| Compound | System | Method | Remark | Result |
|---|---|---|---|---|
| TiN(111) with θ(O) = 1 at the next N sites and θ(H) = 1/3 on top of the O | reaction O-H* + MoCl5 → O-MoCl4* + HCl at a full inhibitor layer of trimethoxy(propyl)silane (bound by Si(nPr)(OMe)3 + H* → SiC5H13O2* + CH4O; 1.8 per nm²), 10 Pa gas pressure, 1.62 nm² cell | transition-state theory on optB88-vdW//r2SCAN+rVV10 | not checked against measurements; each molecule is taken to wait as the bound ion; from a constrained structure, not a true saddle; the adsorbed precursor is ionized, so this holds only at about one per cell; with estimated vibrations | log10 of the site-normalised net rate (s⁻¹) at 250 °C, parallel reactions not considered 4.0; log10 of the site-normalised net rate (s⁻¹) at 400 °C, parallel reactions not considered 4.1; log10 of the site-normalised net rate (s⁻¹) at 550 °C, parallel reactions not considered 4.0 |
| amorphous Al2O3 with 7.2 OH per nm² | reaction O-H* + Hf(NMe2)4 → O-Hf(NMe2)3* + HNMe2 (Hf(NMe2)4 = tetrakis(dimethylamido)hafnium) at a full inhibitor layer of acetylacetone (enol) (bound by Hacac + OH* → C5H7O2* + H2O; 3.6 per nm²), 1.11 nm² cell, gas at 10 Pa | transition-state theory on ωB97M-V//r2SCAN+rVV10 | not checked against measurements; from a constrained structure, not a true saddle; one patch of a glass that a learned potential made; the slab has a lower form; with estimated vibrations | log10 of the site-normalised net rate (s⁻¹) at 150 °C, parallel reactions not considered -13.3; log10 of the site-normalised net rate (s⁻¹) at 250 °C, parallel reactions not considered -11.8; log10 of the site-normalised net rate (s⁻¹) at 350 °C, parallel reactions not considered -10.7 |
| bare ruthenium(0001) | reaction [C2H3O2]* + Ru(EtCp)(dmpd) → dmpd* + [C2H3O2]Ru(EtCp)* (Ru(EtCp)(dmpd) = (2,4-dimethylpentadienyl)(ethylcyclopentadienyl)ruthenium) at a full inhibitor layer of acetic acid (bound by AcOH → C2H3O2* + ½ H2; 7.6 per nm²), 10 Pa gas pressure, 1.57 nm² cell | transition-state theory on r2SCAN+rVV10 | not checked against measurements; a surface atom is drawn up, over an unknown barrier; from a constrained structure, not a true saddle; the final products' energy is unknown; with estimated vibrations | log10 of the site-normalised net rate (s⁻¹) at 150 °C, parallel reactions not considered -94.1; log10 of the site-normalised net rate (s⁻¹) at 250 °C, parallel reactions not considered -76.4; log10 of the site-normalised net rate (s⁻¹) at 350 °C, parallel reactions not considered -64.2 |
| bare molybdenum(110) | reaction MoCl5 → MoCl4* + Cl* at a full inhibitor layer of p-toluidine (bound by toluidine → C7H8N* + ½ H2; 2.0 per nm²), 10 Pa gas pressure, 1.54 nm² cell | transition-state theory on r2SCAN+rVV10 | not checked against measurements; no saddle was found; the adsorbed precursor is ionized, so this holds only at about one per cell; the inhibitors move aside, over an unknown barrier; the product can fall back, so it assumes a further step that takes 1 s; the products lie above the transition state; with estimated vibrations | log10 of the site-normalised net rate (s⁻¹) at 250 °C, parallel reactions not considered -2.8; log10 of the site-normalised net rate (s⁻¹) at 400 °C, parallel reactions not considered -2.5; log10 of the site-normalised net rate (s⁻¹) at 550 °C, parallel reactions not considered -2.2 |
| amorphous SiO2 with 4.1 OH per nm² | reaction O-[C3H9Si]* + CoCp2 → O-Co(C5H5)* + [C3H9Si]C5H5 (CoCp2 = bis(cyclopentadienyl)cobalt) at a full inhibitor layer of (dimethylamino)trimethylsilane (bound by SiMe3(NMe2) + H* → SiC3H9* + C2H7N; 2.8 per nm²), 1.45 nm² cell, gas at 10 Pa | transition-state theory on r2SCAN+rVV10 | not checked against measurements; from a constrained structure, not a true saddle; one patch of a glass that a learned potential made; the final products' energy is unknown; the slab has a lower form; with estimated vibrations | log10 of the site-normalised net rate (s⁻¹) at 150 °C, parallel reactions not considered -37.4; log10 of the site-normalised net rate (s⁻¹) at 250 °C, parallel reactions not considered -30.5; log10 of the site-normalised net rate (s⁻¹) at 350 °C, parallel reactions not considered -25.7 |
| bare W(110) | reaction [C5H14NSi]* + TaCl5 → Cl* + [C5H14NSi]TaCl4* at a full inhibitor layer of (dimethylamino)trimethylsilane (bound by SiMe3(NMe2) → SiC5H14N* + ½ H2; 2.0 per nm²), 1.48 nm² cell, gas at 10 Pa | transition-state theory on r2SCAN+rVV10 | not checked against measurements; an unconfirmed saddle; its electronic state is in doubt; other bonds change too; the product can fall back, so it assumes a further step that takes 1 s; with estimated vibrations | log10 of the site-normalised net rate (s⁻¹) at 250 °C, parallel reactions not considered -0.4; log10 of the site-normalised net rate (s⁻¹) at 400 °C, parallel reactions not considered -0.6; log10 of the site-normalised net rate (s⁻¹) at 550 °C, parallel reactions not considered -2.1 |
| a-Si₃N₄ with an areal density of 4.3 per nm² for NH₂ and 4.3 per nm² for NH | reaction NH2* + Si(OH)(OtBu)3 → C12H27O4Si* + NH3 (Si(OH)(OtBu)3 = tris(tert-butoxy)(hydroxy)silane), 10 Pa gas pressure, 1.16 nm² cell | transition-state theory on optB88-vdW//r2SCAN+rVV10 | r2SCAN+rVV10 missed its lab check on sticking probabilities; a lower path may exist; crowded by its periodic images; its edge-sharing tetrahedra may be unusually reactive; one patch of a glass that a learned potential made; the slab has a lower form; with estimated vibrations | log10 of the site-normalised net rate (s⁻¹) at 150 °C, parallel reactions not considered -2.8; log10 of the site-normalised net rate (s⁻¹) at 250 °C, parallel reactions not considered -0.5; log10 of the site-normalised net rate (s⁻¹) at 350 °C, parallel reactions not considered -0.9; log10 of the site-normalised net rate (s⁻¹) at 450 °C, parallel reactions not considered -1.4 |
| amorphous HfO2 with 6.7 OH per nm² | reaction O-H* + Hf(OtBu)4 → O-Hf(OtBu)3* + tBuOH (Hf(OtBu)4 = tetrakis(tert-butoxo)hafnium) at a full inhibitor layer of trimethoxy(propyl)silane (bound by Si(nPr)(OMe)3 + H* → SiC5H13O2* + CH4O; 2.5 per nm²), 1.19 nm² cell, gas at 10 Pa | transition-state theory on ωB97M-V//r2SCAN+rVV10 | not checked against measurements; crowded by its periodic images; from a constrained structure, not a true saddle; one patch of a glass that a learned potential made; the final products' energy is unknown; with estimated vibrations | log10 of the site-normalised net rate (s⁻¹) at 150 °C, parallel reactions not considered -45.8; log10 of the site-normalised net rate (s⁻¹) at 250 °C, parallel reactions not considered -38.6; log10 of the site-normalised net rate (s⁻¹) at 350 °C, parallel reactions not considered -33.8 |
| bare copper(111) | reaction Hf(OtBu)4 → Hf(OtBu)3* + OtBu* (Hf(OtBu)4 = tetrakis(tert-butoxo)hafnium) at a full inhibitor layer of butylphosphonic acid (bound by BuPO3H2 → PC4H10O3* + ½ H2; 5.4 per nm²), less one molecule per cell,, 10 Pa gas pressure, 1.48 nm² cell | transition-state theory on optB88-vdW//r2SCAN+rVV10 | not checked against measurements; a surface atom is drawn up, over an unknown barrier; from a constrained structure, not a true saddle; the final products' energy is unknown; the inhibitors move aside, over an unknown barrier; the reference layer relaxed to a lower form; with estimated vibrations | log10 of the site-normalised net rate (s⁻¹) at 150 °C, parallel reactions not considered -30.7; log10 of the site-normalised net rate (s⁻¹) at 250 °C, parallel reactions not considered -25.7; log10 of the site-normalised net rate (s⁻¹) at 350 °C, parallel reactions not considered -22.3 |
| amorphous Ta2O5 with 4.7 OH per nm² | reaction O-H* + MoO2Cl2 → O-MoOCl2(OH)* at a full inhibitor layer of aniline (bound by aniline + OH* → C6H6N* + H2O; 3.9 per nm²), less one molecule per cell,, 1.27 nm² cell, gas at 10 Pa | transition-state theory on rev-vdW-DF2//r2SCAN+rVV10 | not checked against measurements; an unconfirmed saddle; one patch of a glass that a learned potential made; the product can fall back, so it assumes a further step that takes 1 s; the slab has a lower form; with estimated vibrations | log10 of the site-normalised net rate (s⁻¹) at 250 °C, parallel reactions not considered -8.8; log10 of the site-normalised net rate (s⁻¹) at 400 °C, parallel reactions not considered -10.0; log10 of the site-normalised net rate (s⁻¹) at 550 °C, parallel reactions not considered -10.6 |